the second intermediate in the aqueous oxidation of the Ge-Si bond of Ge(OH)3-SiH3 (a cluster model of SiGe) by H2O2 with HF, 3 further explicit waters, etchant at 1 mol/L, its parts already together, multistep oxidation; at this point: with the bond broken and nothing in its place; ωB97M-V/SMD//B3LYP-D4; IAO partial charge of the central Ge 0.80 e; IAO charge q(Si) of the leaving atom 1.07 e
intermediate 2 of the Ge(SiH3)(OH)2-SiH3 + OH⁻ reaction in water (Ge–Si scission, cluster model of SiGe), 2 further explicit waters, etchant at 1 mol/L, associative path; at this point: with the bond broken and a new group on the center; ωB97M-V/SMD//B3LYP-D4; IAO partial charge of the central Ge 1.33 e; IAO charge q(Si) of the leaving atom -0.29 e